Calculated properties

| Crystal | Space group | Functional | Remark | E_mix (ref. Ti2Cu3 and Ti2Ag3, both I4/mmm) [meV/atom] |
|---|---|---|---|---|
| Ti4Cu5Ag | No. 65 | HISS | doubtful: the cell and its end members may not have kept one structure | 37.78 |